Calculated properties

When CoNiSi (Pnma) is calculated with SevenNet-l3i5 (machine-learned potential), the heat of formation is -0.54 eV/atom.